Calculated properties

Calculations on the complex formed by H at an interstitial site and substitutional S (Hᵢ–S_Ge) in diamond-cubic Ge (at the measured lattice, charge +1, C3v symmetry) with HSE06 (remark: the cell may be too small) yield a bond length H-Ge (at the defect, 64-site cell, one k-point) of 1.520 Å and a bond length S-H (at the defect, 64-site cell, one k-point) of 2.149 Å.